Calculated properties

compound	symmetry	case	experiment	method	remark	ε_inf
Ho-211 (CuHo2BaO5)	-	-	-	PBE	-	6.44
holmium orthoferrite (FeHoO3)	-	-	-	PBE+D3	-	12.5
rock-salt SrO	-	-	electronic permittivity 3.31 (NaCl type)	revPBE	-	3.75
Ca3Al2Si3O12	Ia-3d	-	-	HSE06	-	2.98
Fe5Y3O12 garnet	-	structure from r2SCAN with a Hubbard U correction	electronic permittivity 4.84 (garnet)	HSE06	on the structure from r²SCAN+U	4.60
aragonite CaCO3	Pnma	on the r2SCAN structure	CaCO3 (calcite, R-3c): electronic permittivity 2.182 (along c, extrapolated from visible refractive index, refractive index dispersion)	HSE06	on the structure from r²SCAN	2.67
trirutile-type Ta2MgO6	-	-	-	PBE	-	5.08
α-Mo3Bi2O12	-	structure relaxed with r2SCAN+D4	-	r²SCAN	-	5.15
CsCl-type CsI	-	-	electronic permittivity 3 (mid-infrared, as embedding medium)	revPBE	-	2.94
chalcopyrite AgGaS2	I-42d	-	electronic permittivity 5.7 (chalcopyrite)	PBE+D3	-	7.22
β-CdP2	-	-	CdP2 (tetragonal): electronic permittivity 7.7 (single crystal, along c, 300 K, infrared reflectivity oscillator fit)	PBE	-	9.91
chalcostibite CuSbS2	Pnma	geometry: r2SCAN-rVV10	-	r2SCAN+rVV10 with independent particles and HSE06's gap	-	11.2